Calculated properties

SrNb2O5 (Cmmm) | DFT-HSE06 | formation enthalpy: -2.80 eV per atom